ZnAgCu [P3m1, no. 156] | PBEsol | calculated energy gap 0.00 eV
Ti2ZrNi4Sb4 [I-42m] | PBEsol | calculated energy gap 0.69 eV
Au8Al [I4/mmm, no. 139] | EAM (force field) | volume per atom 17.0 Å³ per atom
AlPd2 [I4/mmm, no. 139], same cell size and shape as AlAu2 | PBEsol | mean density of states in a window of roughly ±0.2 eV centred on E_F 0.441 states/eV per atom | avg. Fermi velocity v_F 6.970 10⁵ m/s
La2AlInO6 [R-3, no. 148] | r2SCAN | enthalpy of formation -3.16 eV atom⁻¹
NbSe2Br2 [C2/m, no. 12] | HISS | calculated energy gap 2.23 eV
AgHSe [Aem2, no. 39] | optB88-vdW | volume per atom 20.7 Å³ per atom
HfZrSnC [P-3m1, no. 164] | HSE06 | frequency of the lowest Γ-point optical mode (negative values denote imaginary frequencies) 61.56 cm^-1
hexagonal close-packed Al, under uniaxial strain of +0.8% in the [0001] direction | HISS (remark: without LO-TO splitting) | ω_max(Γ) 309 cm^-1
Ti4N5 [I4/m, no. 87] | GFN1-xTB (tight binding) | frequency of the lowest Γ-point optical mode (negative values denote imaginary frequencies) 93.70 cm^-1
LuNaSSe [R-3m, no. 166] | PBEsol | frequency of the lowest Γ-point optical mode (negative values denote imaginary frequencies) 58.59 cm^-1 | mean electronic dielectric constant ε_∞ 6.127 | n_∞ (orientational average) 2.475 | linear birefringence (e-ray index minus o-ray index) -0.120
ZnSc2Hf [P4/mmm] | rVV10 | volume per atom 21.0 Å³ per atom